Calculated properties

HSE06-D3(BJ)//r²SCAN+rVV10 gives the reaction O-Co(C5H5)* + H2O + H2O → O-Co(OH)* + CpH + H2O (co-reactant's ligand exchange; following O-H* + CoCp2 → O-Co(C5H5)* + CpH; the grafted Co is bonded to one O and one OH of the surface) on hydroxylated α-cristobalite SiO2(101) with 4.9 single silanols per nm² (1.63 nm² supercell) (remark: r2SCAN+rVV10 missed its lab check on barriers; a spin crossing wasn't calculated; the reference surface isn't in its lowest form; the reference surface relaxed to a lower form) a transition-state energy relative to the adsorbed state of 1.98 eV, a transition state energy with respect to the isolated reactants of 0.45 eV, a reverse activation barrier measured from the adsorbed final state of 0.66 eV and an energetic span of the reaction path, desorption included (largest rise from any state to a later one) of 2.06 eV. r²SCAN+rVV10 predicts that the etch step (*Si)3Si(NH2) + H2O(g) → (*Si)2Si(NH2)(OH) + *SiH (H2O breaking the Si-Si back bond) on hydrogen-terminated silicon (111) with one Si-H bond per top-layer atom (cell area 1.15 nm²) (remark: this method missed its lab check on barriers) has an intrinsic activation barrier (referenced to the adsorbed reactants) of 1.91 eV, a barrier height relative to the separated reactants of 1.63 eV and an Ea,rev of 1.65 eV.